DFT results

crystal  theory  remark  work of separation per unit area [J/m²]
Ti8C5 (01-15)/AlN (10-10) interface  r2SCAN+rVV10  this method failed a lab check: work of separation  3.22